DFT results

| Formula | Space group | Functional | Shear modulus G [GPa] | Modulus of elasticity [GPa] |
|---|---|---|---|---|
| FeZn3La8Ba4O20 | P-42m, No. 111 | r2SCAN+U | 55 | 144 |